First-principles data

r2SCAN run on Ca₃Zr₂O₇ (space group Cmcm) (remark: no self-trapped carrier was found) finished: stabilization energy due to electron self-trapping = 0.00 eV, energy gain from electron self-localization on a metal or metalloid atom = 0.00 eV
r²SCAN+rVV10 run on Sc₅SbSe₅ (space group C2/m) finished: volume = 23 Å3/atom
r2SCAN run on tetragonal PtO, Fᵢ finished: binding energy Eb of one inserted F atom = -0.17 eV, volume occupied by a single inserted F atom = 7.8 Å³, M_tot(host cell + one F atom) − M_tot(host cell) = 0.00 μ_B
RPBE run on cubic perovskite KNiF₃ (310) (remark: relaxed again to a volume 11% larger than its try's) finished: ΔE_N (RPBE) = 3.73 eV
r2SCAN run on CaAg₂Zn₃ (space group Cmmm) finished: volume = 19 Å3/atom
HSE06, as a correction to r²SCAN run on TlPb₂TaO₆ (100) (space group C2/m) (remark: from the mean of two faces 1.3 eV apart) finished: depth of the HSE06 conduction band minimum below the vacuum level = 2.90 eV, HSE06 E_vac − E_VBM at the most stable surface = 5.52 eV
r2SCAN run on stannite Cu₂ZnGeS₄ (001) (space group I-42m) finished: valence band maximum below the vacuum level = 4.9 eV
r2SCAN run on BiMoO₄ (space group Pnna) finished: density = 7.54 g/cm^3, energy relative to competing phases = 54 meV/atom, E_coh = 4.99 eV atom⁻¹
r2SCAN run on Zr₆CoGa₂ (space group P-62m) finished: formation energy from the elements = -0.4 eV atom⁻¹
HSE06 run on Fe₇Ti₃O₁₅ (space group R-3) finished: calculated E_gap = 1.3 eV
HSE06 run on BaWO₄-II finished: volume = 15 Å3/atom
r2SCAN run on ZrAu (space group P4/mmm) finished: site magnetic moment (max.) = 0.39 μ_B, magnetic polarization J = 0.00 T, magnitude of the spin polarization at the Fermi level = 0.00 %, energy change from FM to the most stable non-FM ordering = -10 meV per magnetic atom
r²SCAN+rVV10 run on K₃BiTe₃ (111) (space group P2₁3) finished: ionization potential (semilocal DFT) = 3.96 eV, semilocal EA = 2.20 eV
r2SCAN run on defect chalcopyrite HgGa₂S₄ (space group I-4) finished: hydrogenic donor ionization energy ED = 26.3 meV, aB* of a hydrogen-like donor = 24.4 Å, static relative permittivity εr screening a point charge = 11.2
PBEsol run on HfNbGe (110) (space group I4/mmm) finished: surface formation energy = 2.2 J/m^2
r²SCAN+rVV10 run on La5ZnTe4 (space group I4/m) finished: volume = 33 Å3/atom
r2SCAN run on Y₂PdAl (space group P4/mmm) finished: formation energy from the elements = -0.7 eV atom⁻¹
r2SCAN run on Na15Ge4 (space group I-43d) (remark: the magnetic order is undecided) finished: net magnetic moment μ = 0.0 Bohr magnetons per atom
PBEsol run on Hf₃ZrN₄ (space group P6₃/mmc), neutral V_N finished: total magnetic moment difference (cell with one vacancy minus perfect cell) = 0.00 μ_B
PBEsol run on CrB-type HfAl (010) (space group Cmcm) finished: surface formation energy = 1.9 J/m^2
HSE06 run on Li₁₆Mn₇MoTe₈O₄₈ (space group R3) finished: net magnetic moment μ = 0.3 Bohr magnetons per atom
r2SCAN run on HfZr5N4 (space group C2/m), interstitial Si finished: binding energy Eb of one inserted Si atom = -0.67 eV, volume occupied by a single inserted Si atom = 17.0 Å³, M_tot(host cell + one Si atom) − M_tot(host cell) = 0.00 μ_B
r2SCAN run on ErCuW₂O₈ (space group P2/c) finished: bulk modulus B0 = 108 GPa
r2SCAN run on Na4La3Sn4 (space group Immm), no spin finished: formation energy from the elements = -0.5 eV atom⁻¹